Calculated properties

PBE+D3(BJ) predicts that BiSb3Se2Te4 [R3m] (+1% biaxial strain in the (0001) plane) has an energy relative to the unstrained cell of 1.367 meV/atom and a mean in-plane stress, positive in tension of 0.718 GPa.
HSE06@PBE gives GeC5Si2 [Cm] (+2% uniaxial strain along [100], other dimensions held) a theoretical band gap of 2.02 eV.
SevenNet-0 (machine-learned potential) gives Ca2ZrTiO6 [P4mm] a lowest optical phonon at the zone centre (negative if imaginary) of 89.75 cm⁻¹.
LDA gives ordered In0.5Ga0.5S [P3m1] a hole mass (harmonic mean over directions) of 0.253 m_e.
MACE-MPA-0+D3(BJ) (machine-learned potential) predicts that andalusite (Al2SiO5) (+4.5% uniaxial strain along [001], other dimensions held) has an energy relative to the unstrained cell of 21.21 meV/atom and a uniaxial stress, positive in tension of 13.44 GPa.
RPBE+D3 gives GeSiO4 [P21] (+1.6% uniaxial strain along [001]) a theoretical smallest direct gap of 4.316 eV.
MACE-MPA-0 (machine-learned potential) predicts that PtPdSi2 [Pmn21] has a formation energy of -0.63 eV/atom.
HSE06@PBE predicts that SnGeSiSe6 [P2] (+1.6% biaxial strain in the (100) plane, other dimensions held) has a theoretical smallest direct gap of 0.988 eV.